[PBEsol against the same structure] Li3NbO4 [P2/c], compare: structure: PBEsol energy relative to the lower-energy structure in its trial report = 4 meV per atom